DFT results

Crystal, Space group, Case, Method, Longest Ru–X distance (X = first-shell neighbor) [Å], Lattice strain Δd/d0 of the (001) planes [%]
Sr2Ni2Ru2Si3Ge, "C2, #5", +0.75% biaxial strain parallel to (001), r2SCAN meta-GGA, 2.420, -0.325